{"compound": "Co5CuTi6", "space_group": "Cmmm", "method": "BLYP", "magnetization M [μB per atom]": 0.23}
{"compound": "CrIr3", "space_group": "P63/mmc", "system": "uniaxially strained by +1.5% along [0001]", "method": "DFT-LDA", "magnetization M [μB per atom]": 0.00}
{"compound": "EuAgTeF", "space_group": "P4/nmm", "method": "PBEsol+SOC", "magnetization M [μB per atom]": 1.74}
{"compound": "HfMnPt2", "space_group": "P4/mmm", "method": "DFT (PBEsol)", "magnetization M [μB per atom]": 0.73}
{"compound": "TiInF6", "space_group": "R-3", "method": "DFT-LDA", "remark": "doubtful: it relaxed to a cell whose proportions differ from the given one's by over 8%", "magnetization M [μB per atom]": 0.00}
{"compound": "FeCo5Ge3", "space_group": "P63/mcm", "method": "WC", "magnetization M [μB per atom]": 0.49}
{"compound": "FePtSi", "space_group": "P63/mmc", "method": "mBEEF", "magnetization M [μB per atom]": 0.92}
{"compound": "EuHCl", "space_group": "P4/nmm", "method": "WC", "magnetization M [μB per atom]": 2.33}
{"compound": "CoNi7", "space_group": "Fm-3m", "system": "-0.5% (001) biaxial strain", "method": "DFT (PBEsol)", "magnetization M [μB per atom]": 0.74}
{"compound": "Ba2RuCdO6", "space_group": "Fm-3m", "system": "in the unit cell of Ba2RuZnO6", "method": "vdW-DF2", "magnetization M [μB per atom]": 0.20}
{"compound": "Bi2VAlO6", "space_group": "P4/mmm", "method": "PBEsol+SOC", "magnetization M [μB per atom]": 0.15}
{"compound": "CrRuP", "space_group": "Pnma", "system": "at 2.5 GPa", "method": "r2SCAN meta-GGA", "magnetization M [μB per atom]": 0.00}